Crystal & Symmetry & Theory & r²SCAN bandgap excluding SOC [eV] \\
\hline
CaCrO4 & Cmcm, orthorhombic & DFT-r2SCAN & 2.58 \\